rev-vdW-DF2 predicts that the splitting of surface-bound Si$_{2}$H$_{6}$ into 2 surface-bound SiH$_{3}$ fragments on molybdenum(321) with a pre-existing fluorine coverage of 10.8 atoms per nm² (A = 1.11 nm²) (remark: this method missed its lab check on clean surfaces' barriers; the layer rearranges into a higher form than its reference, and a lower one may exist; the barrier may be too low, as DFT didn't follow the whole path) has a reverse activation barrier from the separately adsorbed products of 1.10 eV and an energy of the transition state relative to the gas-phase reactant of -0.58 eV.
r2SCAN+rVV10//rev-vdW-DF2 gives the loss of one O atom from adsorbed HCOOH to the Ru(0001) surface, leaving CHOH* and O*, at a C$_{2}$H$_{5}$ precoverage of 4.9 per nm² (A = 1.02 nm²) (remark: the same calculation in rev-vdW-DF2 missed its lab check on clean surfaces' barriers; the layer rearranges into a higher form than its reference, and a lower one may exist; an adsorbed state may be short-lived; the layer has a lower arrangement that the search missed; the barrier may be too high, as the path starts above the reactants' lowest state; the search may have missed a lower arrangement of the layer) a reverse activation barrier from the separately adsorbed products of 1.63 eV.